## Mn3OCl5 (P-1, triclinic)
r2SCAN+U+rVV10 results
⟨V_Bader⟩(Mn): 10.6 Å³
⟨V_Bader⟩(O): 16.1 Å³
⟨V_Bader⟩(Cl): 27.5 Å³

## CaAg6O8 (calcium silver oxide) (Fm-3m, cubic)
r2SCAN meta-GGA results
⟨V_Bader⟩(Ag): 20.5 Å³
⟨V_Bader⟩(Ca): 11.3 Å³
⟨V_Bader⟩(O): 12.4 Å³

## Ca2Ga3Al5 intermetallic (Ibam, orthorhombic)
r2SCAN meta-GGA results
⟨V_Bader⟩(Ca): 14.9 Å³
⟨V_Bader⟩(Ga): 30.6 Å³
⟨V_Bader⟩(Al): 16.2 Å³

## Rb2TcH9 (rubidium technetium hydride) (P-62m, hexagonal)
r2SCAN meta-GGA results
⟨V_Bader⟩(Rb): 29.5 Å³
⟨V_Bader⟩(Tc): 12.7 Å³
⟨V_Bader⟩(H): 10.0 Å³

## ScPdZn2 intermetallic (Cmcm, orthorhombic)
r2SCAN meta-GGA results
⟨V_Bader⟩(Sc): 11.9 Å³
⟨V_Bader⟩(Pd): 21.7 Å³
⟨V_Bader⟩(Zn): 16.5 Å³

## Cs2Cd(SeO3)2 (R-3m)
r2SCAN meta-GGA results
⟨V_Bader⟩(Cs): 31.9 Å³
⟨V_Bader⟩(Cd): 14.9 Å³
⟨V_Bader⟩(Se): 15.1 Å³
⟨V_Bader⟩(O): 16.1 Å³

## Rh5Zn4Ga intermetallic (P4/mmm, tetragonal)
r2SCAN meta-GGA results
⟨V_Bader⟩(Rh): 16.2 Å³
⟨V_Bader⟩(Zn): 10.5 Å³
⟨V_Bader⟩(Ga): 10.5 Å³

## BaPd4Pt (Cmmm)
r2SCAN meta-GGA results
⟨V_Bader⟩(Ba): 23.2 Å³
⟨V_Bader⟩(Pd): 17.9 Å³
⟨V_Bader⟩(Pt): 20.9 Å³